Computed values

reaction Ni(CH3N(CH3)CH2C(CH3)O)(dmap)* → Ni(dmap)* + CH3N(CH3)CH2C(CH3)O* on Ni(111), dmap: 1-dimethylamino-2-propoxide | harmonic transition-state theory on optB88-vdW//rev-vdW-DF2 (remark: the same calculation in rev-vdW-DF2 missed its lab check on barriers; no saddle was found on the path) | log10(kf/s⁻¹) at 200 °C 10.1 | log10(kf/s⁻¹) at 300 °C 10.8 | log10(kf/s⁻¹) at 400 °C 11.3 | log10 kb (s⁻¹ per site, unit coverages) at 300 °C 9.5
bare W(110) slab, inhibitor layer of methanesulfonic acid (bound by MeSO3H → CH3SO3* + ½ H2), 1.48 nm² cell | RPBE//r2SCAN+rVV10 (remark: r2SCAN+rVV10 missed its lab check on layers' densities and losses) | differential adsorption reaction energy per molecule, 4 → 4.7 molecules/nm² (negative = exothermic) -0.30 eV | differential adsorption reaction energy per molecule, 4.7 → 5.4 molecules/nm² (negative = exothermic) 0.24 eV | differential adsorption reaction energy per molecule, 5.4 → 6.1 molecules/nm² (negative = exothermic) 1.80 eV | differential adsorption reaction energy per molecule, 6.1 → 6.7 molecules/nm² (negative = exothermic) 3.97 eV
initially bare bixbyite Y2O3(111), after adsorbing 4.6 HF per nm², 1.94 nm² cell | r2SCAN+rVV10 (remark: a rebuilt layer, which a real surface needn't reach) | number of back bonds broken in the simulation cell 1
amorphous In-Zn-O with In:Zn = 1:3, Zn atom (bonded to 4 O; 2.99 Å from the defect) at an O vacancy holding two H (charge +2; as one H on metal and a hydroxyl; the missing O was bonded to 1 In and 3 Zn; nearest metals Zn at 1.9 Å, Zn at 1.9 Å, In at 2.4 Å, Zn at 2.5 Å and Zn at 3.0 Å) | r²SCAN (remark: not checked against measurements; a learned potential made the glass; without the cell's charged background, about 0.2 eV higher per unit of positive charge; with the core hole its sign may differ) | initial-state Zn 1s core-level binding energy shift relative to the Zn average in the defect-free film 0.01 eV | initial-state ΔBE(Zn 1s) vs. the same atom without the defect 0.02 eV
β-Si3N4(10-10) with 4.5 NH2 and 4.5 NH per nm², recoil ejection of NH2 from the surface, kick along the outward normal to the group NH2 as a whole, which has 1 N-Si bond to the surface and whose N lies 0.52 Å below the highest atom, 1.32 nm² cell at 0 K | HSE06 on r2SCAN geometries (remark: not checked against measurements) | energy required to fully detach neutral NH2 without re-optimisation of either fragment 4.74 eV
an isolated pair of neutral In and Te atoms, lowest electronic state found, relative to the separate atoms | scalar-relativistic MP2 (remark: not checked against measurements) | interatomic potential at 0.9 Å 465.6 eV | interatomic potential at 1 Å 294.6 eV | interatomic potential at 1.1 Å 186.6 eV | interatomic potential at 1.2 Å 119.1 eV | interatomic potential at 1.3 Å 76.77 eV | interatomic potential at 1.4 Å 49.82 eV
tungsten disilicide (space group I4/mmm), Si randomly substituted for W, 3.2 per 100 lattice sites, or 10% of the W sites, atoms at rest, averaged over directions | r2SCAN + Kubo-Greenwood on PBEsol geometries (remark: not checked against measurements; the host has few or slow carriers, so it may be off severalfold) | residual resistivity ρ0 273 uOhm cm | ρ_res/c (c = defect concentration) 86 μΩ cm per % of sites
cubic boron arsenide (space group F-43m), antisite arsenic on the boron sublattice (As_B), charge +2 | r²SCAN (remark: such values missed their lab check) | As 3d EB(defective) − EB(pristine) in the initial-state picture for an atom 0.0 Å from the defect centre 2.14 eV | initial-state As 3d core-level binding-energy shift relative to the perfect crystal, averaged over 4 atoms 2.4 Å from the defect center 1.55 eV
interfacial Ti in Mo(110)/bcc Ta(110) matched in a coincidence cell, one solute atom per 0.63 nm², matched at 9:8 surface cells, rotated by 19.5°, Ta strained by 1.1% and 1.1% | GGA-PBEsol (remark: the same calculation in r2SCAN missed its lab check; an idealized interface, with no sites tried inside the Ta; an atom of the conductor has entered the other material) | Δ(2γ_int) per solute atom in the Rice-Wang model, solute on the Mo fracture surface (negative = embrittling) -0.20 eV
Al(CH3)Cl(ads) → Al(CH3)(ads) + Cl(ads) on the Mo(111) surface | harmonic transition-state theory on rev-vdW-DF2 (remark: this method missed its lab check on barriers) | log10(kf/s⁻¹) at 200 °C 10.6 | log10(kf/s⁻¹) at 300 °C 11.0 | log10(kf/s⁻¹) at 400 °C 11.3 | log10 kb (s⁻¹ per site, unit coverages) at 300 °C 8.7
amorphous InGaZnO4 with a low mass density of 5.24 g cm⁻³, O atom (neighbours Ga at 1.90 Å (which has 4 O), Ga at 1.96 Å (3 O), Ga at 1.99 Å (4 O); 2.03 Å from the defect) at an O vacancy (charge 0; the missing O was bonded to 2 Ga and 1 Zn; nearest metals Ga at 1.7 Å, Ga at 1.8 Å, Zn at 1.9 Å, Zn at 2.9 Å and Zn at 3.6 Å), 1 eV broadening, energy scale calibrated to ZnO's measured peak | r2SCAN with a full core hole (remark: such values missed their lab check; a learned potential made the glass) | E_onset (O K-edge, σ = 0.25 Mb) 532.04 eV | center of mass of the O K-edge XAS spectrum between 528 and 548 eV 538.42 eV | photon energy hν of the single maximum in the O K-edge photoabsorption cross-section 534.4 eV
calcium–gold neutral-atom pair in isolation, lowest electronic state found, relative to the separate atoms | scalar-relativistic LDA (remark: not checked against measurements) | interatomic potential at 2.2 Å -2.644 eV
interstitial O near the interface of SiO2 on Si3N4, 2.9 Å into the amorphous Si3N4 from interface 1, bonded to 2 Si at charge +1, bonded to 2 Si at charge -2 | r²SCAN (remark: one site in one model; a metastable level in HSE06; includes a wider rearrangement of the stack; not converged with the cell's size; the same calculation in HSE06 missed its lab check) | (0/-1) charge transition level above the a-Si3N4 VBM 2.46 eV | (-1/-2) charge transition level above the a-Si3N4 VBM 2.09 eV
H-saturated Ge(100)-(2×1) dimer surface, one H per dimer atom, reaction Ge-H* + HfCl4 → Ge-HfCl3* + HCl (ligand exchange on a hydrogen-ended surface), 1.28 nm² cell | r2SCAN+rVV10 | transition-state interatomic distance of the H–Cl bond made in the reaction 1.41 Å | transition-state interatomic distance of the Hf–Ge bond made in the reaction 2.79 Å | d(Ge–H) at the TS (bond cleaved) 2.07 Å | d(Hf–Cl) at the TS (bond cleaved) 2.71 Å | lower-bound estimate of the transition structure's imaginary frequency 239 cm-1
unmodified ruthenium (0001), ordered monolayer of the thiol C12H23F3S (R-SH → RS* + ½ H2, R = 12,12,12-trifluorododecyl), 3.17 molecules per nm², 1 per cell | optB88-vdW on rev-vdW-DF2 geometries (remark: this kind of calculation missed its lab check; such changes were mostly too negative; noisy by about 0.05 eV) | coating-induced work function change -0.24 eV
amorphous Ga-Zn-O with Ga:Zn = 5:1, O atom (bonded to 3 Ga; 3.70 Å from the defect) at interstitial H (charge +1; as a hydroxyl; nearest metals Ga at 2.5 Å, Ga at 2.5 Å, Zn at 2.5 Å, Zn at 2.5 Å and Ga at 2.6 Å) | r²SCAN (remark: not checked against measurements; a learned potential made the glass; includes a lasting rearrangement of the glass; without the cell's charged background, about 0.2 eV higher per unit of positive charge; with the core hole its sign may differ) | initial-state O 1s core-level binding energy shift relative to the O average in the defect-free film 0.16 eV | initial-state ΔBE(O 1s) vs. the same atom without the defect 0.04 eV
B2 RuGa (space group Pm-3m) | r2SCAN + SOC (remark: not checked against measurements) | ρ₀ × λ, isotropic constant electron mean free path 5.93 ×10⁻¹⁶ Ω m²
HI adsorbed on amorphous HfO2 with 6.7 OH per nm², coverage 0.84 per nm², reacted: split into I (on Hf) and H (on O), 1 I-H bond opened | HSE06-D3//r2SCAN+rVV10 (remark: not checked against measurements; one small patch, and a learned potential made the glass; other products may be lower) | energy change on reactive adsorption of the gas-phase molecule (negative if exothermic) -1.76 eV
gas-phase protolysis Ir(EtCp)(chd) + HCl → Ir(chd)Cl + EtCpH, EtCpH: 1-ethylcyclopentadiene, chd: 1,3-cyclohexadiene | r2SCAN-D4//ωB97X-D3(BJ) (remark: the same calculation in ωB97M-V missed its lab check on transition metals' reaction enthalpies) | ΔHr(T = 298 K) 88.4 kJ/mol
gaseous TiF | ωB97M(2)//PBE0-D3(BJ) | EBS(MS = 1/2) − E(S = 3/2) 31.3 kJ/mol
first transition state encountered when liquid water cleaves the Si-Sn bond of Si(OH)3-SnH3 (a cluster representing SiGeSn), 3 further explicit waters, in pure water, associative path; at this point: Si-O forms | B3LYP-D4/C-PCM | Si–Sn distance to the leaving group 2.575 Å | absolute value of the imaginary frequency 94 cm-1 | d(Si–O) of the forming bond 2.243 Å | forming bond–leaving group bond angle 80 deg
Si-terminated IrSi(011) with adsorbed cyclo[CH2CH2CH2CH2CH2] (axes b < a < c) | rev-vdW-DF2 | largest C-C bond length inside the adsorbate 1.55 Å
CaF2(111) slab, reaction Ca* + F* + CH3COOH(g) → Ca(CH3COO)* + HF(g) at a top Ca atom (originally bonded to 7 F), 1.52 nm² cell | rev-vdW-DF2//r2SCAN+rVV10 (remark: not checked against measurements) | ΔE_uptake of the ligand 0.18 eV
pair of bare Co(0001) and, as its reference, amorphous SiO2 with 4.1 OH/nm², initial uptake of tricarbonyl(trimethylenemethane)ruthenium after the inhibitor aniline (100 Pa; a full layer wherever it stays), precursor at 10 Pa | transition-state theory on optB88-vdW//r2SCAN+rVV10 (no better than guessing on published processes) (remark: r2SCAN+rVV10 missed its lab check on sticking probabilities; first steps on ideal surfaces, not a film's selectivity; one patch of a glass that a learned potential made; the reference surface relaxed to a lower form; the slab has a lower form; this approach missed its lab check on selectivity; uptake on Co(0001) is rough) | log10 uptake rate on Co(0001) minus log10 uptake rate on SiO2 at 150 °C -3.5
zinc-blende AlAs (space group F-43m), interstitial O, in the growth that favours it most, with chemical potentials relative to the elements of -4.68 eV for O | r2SCAN with HSE06 band edges (remark: a lower state may be missing; not checked against measurements) | charge-state 0 formation energy (EF at the VB maximum) 3.10 eV | charge-state -1 formation energy (EF at the VB maximum) 4.72 eV | charge-state -2 formation energy (EF at the VB maximum) 5.20 eV | defect formation energy E^f for a mid-gap Fermi level 3.10 eV
CH3CH2CH(ads) → CH3CH2C(ads) + H(ads) on the Rh(211) surface | rev-vdW-DF2 | d(C–H) at the transition state for the bond being cleaved 1.40 Å | magnitude of the TS imaginary frequency with the slab atoms held fixed 337 cm-1 | net Bader charge of the adsorbate at the transition state -0.22 e | ZPE correction to Ea,fwd -0.11 eV
one He atom on free-standing graphene with a divacancy whose 4 rim atoms are replaced by N | r2SCAN+rVV10 (remark: r2SCAN+rVV10 missed its lab check on the few such cases measured) | relative energy of the membrane-crossing TS (free gas + sheet = 0) 1.68 eV | E(physisorbed system) − E(clean surface) − E(free adsorbate) -0.019 eV | diffusion barrier through the sheet, starting from the physisorption site 1.70 eV
freestanding (010)-oriented monoclinic Hf0.5Zr0.5O2 (P21/c) thin film with a thickness of 6 cation layers, Hf and Zr in alternate planes, with 4 H2O taken up on each face per 27 Å² cell | HSE06 on r2SCAN+rVV10 geometries (remark: not checked against measurements; some molecules are loosely bound and turn easily; sensitive to the arrangement of H; the k-mesh can miss a band edge) | ionization energy (IE) on the side with the higher vacuum energy 7.67 eV | ionization energy of the surface with the lower vacuum level 6.45 eV | electron affinity χ on the side with the higher vacuum level 2.16 eV | electron affinity (E_vac − EC), lower-E_vac surface 0.94 eV | calculated band gap (counting any surface states) 5.51 eV
ZrN (space group Fm-3m), free-standing 1.37 nm thick (100) film, 6 atomic layers | r²SCAN (remark: this method missed its lab check on elements' work functions) | WF 2.10 eV
gas-phase electron–BBrI2 collision process yielding the BI2⁺ fragment ion, a neutral Br atom and 2 free electrons | ωB97M-V//ωB97X-D3(BJ) (remark: not checked against measurements) | thermodynamic threshold (T = 0 K) 10.93 eV
dimolybdenum nitride (space group I41/amd), H randomly substituted for N, 12.0 per 100 lattice sites, or 36% of the N sites | GGA-PBEsol (remark: the perfect host distorts too; even the perfect host changes shape in PBEsol, so it may not keep this structure) | electronic density of states at the Fermi energy, N(EF) 0.53 states/(eV atom)
SiC (space group F-43m), antiphase boundary on (110), after sliding sideways from the ideal structure, with 10×10²⁰ free electrons per cm³ | r²SCAN | expansion normal to the fault plane 0.093 Å